{"formula": "ZrTi2Cu", "sg": "P4/mmm", "xc": "DFT (PBEsol)", "orientationally averaged ρλ figure of merit [10⁻¹⁶ Ω m²]": 15.32, "basal-plane ρλ [10⁻¹⁶ Ω m²]": 12.74, "product of resistivity and electron mean free path along the c direction [10⁻¹⁶ Ω m²]": 25.75, "Voigt-Reuss-Hill Poisson ratio ν_VRH": 0.331, "longitudinal wave velocity of the polycrystalline aggregate [km/s]": 5.397, "S-wave velocity of the polycrystalline material [km/s]": 2.715}
{"formula": "BaCoIn3", "sg": "Pm-3m", "xc": "DFT (PBEsol)", "orientationally averaged ρλ figure of merit [10⁻¹⁶ Ω m²]": 41.77, "Voigt-Reuss-Hill Poisson ratio ν_VRH": 0.264, "longitudinal wave velocity of the polycrystalline aggregate [km/s]": 3.899, "S-wave velocity of the polycrystalline material [km/s]": 2.208, "Debye temperature (elastic) [K]": 250.7}
{"formula": "TiRh2NiB", "sg": "P4/mmm", "xc": "r2SCAN meta-GGA", "orientationally averaged ρλ figure of merit [10⁻¹⁶ Ω m²]": 14.19, "basal-plane ρλ [10⁻¹⁶ Ω m²]": 14.70, "product of resistivity and electron mean free path along the c direction [10⁻¹⁶ Ω m²]": 13.28}
{"formula": "Ru2AlP", "sg": "P4/mmm", "xc": "DFT (PBEsol)", "orientationally averaged ρλ figure of merit [10⁻¹⁶ Ω m²]": 15.49, "basal-plane ρλ [10⁻¹⁶ Ω m²]": 13.17, "product of resistivity and electron mean free path along the c direction [10⁻¹⁶ Ω m²]": 23.90, "Voigt-Reuss-Hill Poisson ratio ν_VRH": 0.298, "longitudinal wave velocity of the polycrystalline aggregate [km/s]": 6.871, "S-wave velocity of the polycrystalline material [km/s]": 3.685}
{"formula": "SrMg2Rh", "sg": "R3m", "xc": "DFT (PBEsol)", "orientationally averaged ρλ figure of merit [10⁻¹⁶ Ω m²]": 18.87, "basal-plane ρλ [10⁻¹⁶ Ω m²]": 17.00, "product of resistivity and electron mean free path along the c direction [10⁻¹⁶ Ω m²]": 24.19, "Voigt-Reuss-Hill Poisson ratio ν_VRH": 0.315, "longitudinal wave velocity of the polycrystalline aggregate [km/s]": 3.966, "S-wave velocity of the polycrystalline material [km/s]": 2.060}
{"formula": "PtAuIn2", "sg": "P-3m1", "xc": "DFT (PBEsol)", "remark": "doubtful", "orientationally averaged ρλ figure of merit [10⁻¹⁶ Ω m²]": 10.18, "product of resistivity and electron mean free path along the c direction [10⁻¹⁶ Ω m²]": 16.72}
{"formula": "BaCa", "sg": "Cmmm", "xc": "r2SCAN meta-GGA", "remark": "doubtful", "orientationally averaged ρλ figure of merit [10⁻¹⁶ Ω m²]": 28.01}
{"formula": "LiNiTe2", "sg": "R-3m", "xc": "DFT (PBEsol)", "orientationally averaged ρλ figure of merit [10⁻¹⁶ Ω m²]": 11.38, "basal-plane ρλ [10⁻¹⁶ Ω m²]": 10.00, "product of resistivity and electron mean free path along the c direction [10⁻¹⁶ Ω m²]": 15.69, "Voigt-Reuss-Hill Poisson ratio ν_VRH": 0.318, "longitudinal wave velocity of the polycrystalline aggregate [km/s]": 3.264, "S-wave velocity of the polycrystalline material [km/s]": 1.685}
{"formula": "VRuGa", "sg": "I4mm", "xc": "DFT (PBEsol)", "orientationally averaged ρλ figure of merit [10⁻¹⁶ Ω m²]": 15.87, "basal-plane ρλ [10⁻¹⁶ Ω m²]": 14.23, "product of resistivity and electron mean free path along the c direction [10⁻¹⁶ Ω m²]": 20.63, "Voigt-Reuss-Hill Poisson ratio ν_VRH": 0.303, "longitudinal wave velocity of the polycrystalline aggregate [km/s]": 6.109, "S-wave velocity of the polycrystalline material [km/s]": 3.248}
{"formula": "Pt3IrSi2", "sg": "Cm", "xc": "DFT (PBEsol)", "remark": "doubtful: it relaxed to a cell whose proportions differ from the given one's by over 8%", "orientationally averaged ρλ figure of merit [10⁻¹⁶ Ω m²]": 16.23, "basal-plane ρλ [10⁻¹⁶ Ω m²]": 15.98, "product of resistivity and electron mean free path along the c direction [10⁻¹⁶ Ω m²]": 16.75, "Voigt-Reuss-Hill Poisson ratio ν_VRH": 0.331, "longitudinal wave velocity of the polycrystalline aggregate [km/s]": 4.922, "S-wave velocity of the polycrystalline material [km/s]": 2.477}
{"formula": "BaSr2Y", "sg": "P4/mmm", "xc": "DFT (PBEsol)", "orientationally averaged ρλ figure of merit [10⁻¹⁶ Ω m²]": 30.12, "basal-plane ρλ [10⁻¹⁶ Ω m²]": 25.19, "product of resistivity and electron mean free path along the c direction [10⁻¹⁶ Ω m²]": 49.47, "Voigt-Reuss-Hill Poisson ratio ν_VRH": 0.261, "longitudinal wave velocity of the polycrystalline aggregate [km/s]": 2.726, "S-wave velocity of the polycrystalline material [km/s]": 1.552}
{"formula": "VPdS2", "sg": "R-3m", "xc": "DFT (PBEsol)", "orientationally averaged ρλ figure of merit [10⁻¹⁶ Ω m²]": 22.25, "basal-plane ρλ [10⁻¹⁶ Ω m²]": 16.50, "product of resistivity and electron mean free path along the c direction [10⁻¹⁶ Ω m²]": 73.37, "Voigt-Reuss-Hill Poisson ratio ν_VRH": 0.293, "longitudinal wave velocity of the polycrystalline aggregate [km/s]": 5.929, "S-wave velocity of the polycrystalline material [km/s]": 3.205}
{"formula": "NbRh2Pt", "sg": "P4/mmm", "xc": "DFT (PBEsol)", "orientationally averaged ρλ figure of merit [10⁻¹⁶ Ω m²]": 9.968, "basal-plane ρλ [10⁻¹⁶ Ω m²]": 9.498, "product of resistivity and electron mean free path along the c direction [10⁻¹⁶ Ω m²]": 11.06, "Voigt-Reuss-Hill Poisson ratio ν_VRH": 0.272, "longitudinal wave velocity of the polycrystalline aggregate [km/s]": 5.900, "S-wave velocity of the polycrystalline material [km/s]": 3.301}
{"formula": "Zr2Cu3Si", "sg": "R-3m", "xc": "r2SCAN meta-GGA", "orientationally averaged ρλ figure of merit [10⁻¹⁶ Ω m²]": 15.25, "basal-plane ρλ [10⁻¹⁶ Ω m²]": 16.13, "product of resistivity and electron mean free path along the c direction [10⁻¹⁶ Ω m²]": 13.76}
{"formula": "YLuZr", "sg": "P3m1", "xc": "DFT (PBEsol)", "orientationally averaged ρλ figure of merit [10⁻¹⁶ Ω m²]": 13.42, "basal-plane ρλ [10⁻¹⁶ Ω m²]": 11.33, "product of resistivity and electron mean free path along the c direction [10⁻¹⁶ Ω m²]": 21.25, "Voigt-Reuss-Hill Poisson ratio ν_VRH": 0.281, "longitudinal wave velocity of the polycrystalline aggregate [km/s]": 3.548, "S-wave velocity of the polycrystalline material [km/s]": 1.959}
{"formula": "TiAl2Si", "sg": "I-4m2", "xc": "DFT (PBEsol)", "orientationally averaged ρλ figure of merit [10⁻¹⁶ Ω m²]": 42.52, "basal-plane ρλ [10⁻¹⁶ Ω m²]": 36.79, "product of resistivity and electron mean free path along the c direction [10⁻¹⁶ Ω m²]": 61.75, "Voigt-Reuss-Hill Poisson ratio ν_VRH": 0.188, "longitudinal wave velocity of the polycrystalline aggregate [km/s]": 8.286, "S-wave velocity of the polycrystalline material [km/s]": 5.135}
{"formula": "AuMgCuZn", "sg": "F-43m", "xc": "DFT (PBEsol)", "orientationally averaged ρλ figure of merit [10⁻¹⁶ Ω m²]": 8.446}
{"formula": "TiTaWRu", "sg": "P4mm", "xc": "DFT (PBEsol)", "orientationally averaged ρλ figure of merit [10⁻¹⁶ Ω m²]": 9.612, "basal-plane ρλ [10⁻¹⁶ Ω m²]": 8.641, "product of resistivity and electron mean free path along the c direction [10⁻¹⁶ Ω m²]": 12.40, "Voigt-Reuss-Hill Poisson ratio ν_VRH": 0.321, "longitudinal wave velocity of the polycrystalline aggregate [km/s]": 5.209, "S-wave velocity of the polycrystalline material [km/s]": 2.676}
{"formula": "ScIrZn2", "sg": "I4/mmm", "xc": "DFT (PBEsol)", "orientationally averaged ρλ figure of merit [10⁻¹⁶ Ω m²]": 12.31, "basal-plane ρλ [10⁻¹⁶ Ω m²]": 10.82, "product of resistivity and electron mean free path along the c direction [10⁻¹⁶ Ω m²]": 16.98, "Voigt-Reuss-Hill Poisson ratio ν_VRH": 0.338, "longitudinal wave velocity of the polycrystalline aggregate [km/s]": 4.642, "S-wave velocity of the polycrystalline material [km/s]": 2.298}
{"formula": "Ba2SrIn", "sg": "P4/mmm", "xc": "DFT (PBEsol)", "orientationally averaged ρλ figure of merit [10⁻¹⁶ Ω m²]": 34.28, "basal-plane ρλ [10⁻¹⁶ Ω m²]": 28.07, "product of resistivity and electron mean free path along the c direction [10⁻¹⁶ Ω m²]": 61.51, "Voigt-Reuss-Hill Poisson ratio ν_VRH": 0.231, "longitudinal wave velocity of the polycrystalline aggregate [km/s]": 2.521, "S-wave velocity of the polycrystalline material [km/s]": 1.492}
{"formula": "Sr2TiGaN", "sg": "P4/mmm", "xc": "r2SCAN meta-GGA", "orientationally averaged ρλ figure of merit [10⁻¹⁶ Ω m²]": 33.67, "basal-plane ρλ [10⁻¹⁶ Ω m²]": 53.85, "product of resistivity and electron mean free path along the c direction [10⁻¹⁶ Ω m²]": 19.24}
{"formula": "ScPd2Ga", "sg": "P4/mmm", "xc": "DFT (PBEsol)", "orientationally averaged ρλ figure of merit [10⁻¹⁶ Ω m²]": 10.67, "basal-plane ρλ [10⁻¹⁶ Ω m²]": 10.51, "product of resistivity and electron mean free path along the c direction [10⁻¹⁶ Ω m²]": 11.01, "Voigt-Reuss-Hill Poisson ratio ν_VRH": 0.384, "longitudinal wave velocity of the polycrystalline aggregate [km/s]": 4.683, "S-wave velocity of the polycrystalline material [km/s]": 2.036}
{"formula": "YNi2Ga", "sg": "R-3m", "xc": "DFT (PBEsol)", "orientationally averaged ρλ figure of merit [10⁻¹⁶ Ω m²]": 9.034, "basal-plane ρλ [10⁻¹⁶ Ω m²]": 7.401, "product of resistivity and electron mean free path along the c direction [10⁻¹⁶ Ω m²]": 16.17, "Voigt-Reuss-Hill Poisson ratio ν_VRH": 0.306, "longitudinal wave velocity of the polycrystalline aggregate [km/s]": 4.789, "S-wave velocity of the polycrystalline material [km/s]": 2.531}
{"formula": "PtPd2Li", "sg": "P4/mmm", "xc": "DFT (PBEsol)", "orientationally averaged ρλ figure of merit [10⁻¹⁶ Ω m²]": 7.982, "basal-plane ρλ [10⁻¹⁶ Ω m²]": 8.518, "product of resistivity and electron mean free path along the c direction [10⁻¹⁶ Ω m²]": 7.088, "Voigt-Reuss-Hill Poisson ratio ν_VRH": 0.326, "longitudinal wave velocity of the polycrystalline aggregate [km/s]": 4.522, "S-wave velocity of the polycrystalline material [km/s]": 2.298}